Computed values

Formula & Case & Method & Remark & Thermodynamically stable charge state for all Fermi levels in the gap of amorphous InGaZnO$_{4}$ [e] \\
\hline
Al_Ga near the a-Al$_{2}$O$_{3}$/a-InGaZnO$_{4}$ interface & 0.4 Å into the a-InGaZnO$_{4}$ from interface 1 & HISS & one site in one model; shallow levels aren't counted & 0.00 \\
W_Ga near the a-SiO$_{2}$/a-InGaZnO$_{4}$ interface & 2.7 Å into the a-InGaZnO$_{4}$ from interface 1 & TASK & one site in one model; shallow levels aren't counted; includes a wider rearrangement of the stack & 3 \\